{"compound": "rhombohedral Ag2I3", "space_group": "R-3c", "method": "LAK", "remark": "doubtful: it includes the strain energy of another functional's geometry", "ΔHf [eV atom⁻¹]": -0.34}
{"compound": "cubic ordered Ba0.5Sr0.5RuO3", "space_group": "Fm-3m", "method": "vdW-DF-cx", "remark": "doubtful: it includes the strain energy of another functional's geometry", "ΔHf [eV atom⁻¹]": -1.97}
{"compound": "wurtzite ZnS", "space_group": "P6_3mc", "system": "wurtzite input cell", "expt.": "ZnS (sphalerite, F-43m): formation enthalpy = -206.9 kJ/mol (298 K)", "method": "PBE", "ΔHf [eV atom⁻¹]": -0.80}
{"compound": "Ta3Re7", "space_group": "P3m1", "method": "r2SCAN", "ΔHf [eV atom⁻¹]": 0.14}
{"compound": "orthorhombic ordered NiGe0.5Si0.5", "space_group": "Pmm2", "method": "PET-OMat-S (machine-learned potential)", "ΔHf [eV atom⁻¹]": -0.26}
{"compound": "Pt2GeSi", "space_group": "Pmc21", "method": "PET-OMat-S (machine-learned potential)", "ΔHf [eV atom⁻¹]": -0.55}
{"compound": "orthorhombic HfZr2SiO8", "space_group": "Pmmm", "method": "SevenNet-l3i5 (machine-learned potential)", "ΔHf [eV atom⁻¹]": -3.02}
{"compound": "tetragonal Ba2RuSnO6", "space_group": "P4/mmm", "method": "PBEsol", "ΔHf [eV atom⁻¹]": -2.06}
{"compound": "Pb2SbVO6", "space_group": "Amm2", "method": "LDA", "remark": "doubtful: it includes the strain energy of another functional's geometry", "ΔHf [eV atom⁻¹]": -1.80}
{"compound": "trigonal ordered SnPtS3.5Se0.5", "space_group": "P3m1", "method": "PBE+D3(BJ)", "ΔHf [eV atom⁻¹]": -0.45}
{"compound": "hexagonal BaTaTe3", "space_group": "P6_3/mmc", "method": "PBEsol", "ΔHf [eV atom⁻¹]": -0.81}
{"compound": "KMnSO4", "space_group": "Pnma", "method": "PBE+U", "ΔHf [eV atom⁻¹]": -1.83}
{"compound": "orthorhombic Ag3Cu3Bi2", "space_group": "Pmm2", "method": "PBEsol", "remark": "doubtful: it includes the strain energy of another functional's geometry", "ΔHf [eV atom⁻¹]": 0.17}
{"compound": "rutile HfO2", "expt.": "HfO2 (phase not stated): formation enthalpy = -1113.5 kJ/mol, or -3.8469 eV/atom (298 K)", "method": "PBEsol", "remark": "doubtful: it includes the strain energy of another functional's geometry", "ΔHf [eV atom⁻¹]": -3.50}
{"compound": "GeSc2Sb2Te7", "space_group": "P3m1", "method": "LDA", "ΔHf [eV atom⁻¹]": -0.58}
{"compound": "tetragonal LaFeB2", "space_group": "P4_1", "method": "PBE", "ΔHf [eV atom⁻¹]": -0.12}
{"compound": "cubic LuYOsMg", "space_group": "F-43m", "method": "PBE", "ΔHf [eV atom⁻¹]": -0.17}
{"compound": "Ag5NCl2", "space_group": "R-3m", "method": "PBEsol", "ΔHf [eV atom⁻¹]": 0.32}
{"compound": "tetragonal Ca3CoO4F", "space_group": "I4/mcm", "method": "PBE+U", "ΔHf [eV atom⁻¹]": -2.87}
{"compound": "orthorhombic SiO2", "space_group": "Ima2", "expt.": "SiO2 (cristobalite): formation enthalpy = -909.5 kJ/mol (298 K)", "method": "revPBE", "remark": "doubtful: it includes the strain energy of another functional's geometry", "ΔHf [eV atom⁻¹]": -2.67}
{"compound": "Y2Ge2Te5", "space_group": "P-3m1", "system": "P-3m1 order with 43% unlike pairs", "method": "PET-MAD-S 1.6 (machine-learned potential)", "remark": "doubtful: it includes the strain energy of another functional's geometry", "ΔHf [eV atom⁻¹]": -0.89}
{"compound": "BaCu3V4O12", "space_group": "R-3", "method": "PBE+U", "ΔHf [eV atom⁻¹]": -2.04}
{"compound": "trigonal AuGa2", "space_group": "P-3m1", "method": "PET-OMat-S (machine-learned potential)", "ΔHf [eV atom⁻¹]": -0.13}
{"compound": "hexagonal SnO2", "space_group": "P6_3/mmc", "expt.": "SnO2 (tetragonal, P42/mnm): formation enthalpy = -2.006 eV/atom (298 K)", "method": "MACE-MPA-0 (machine-learned potential)", "ΔHf [eV atom⁻¹]": -1.36}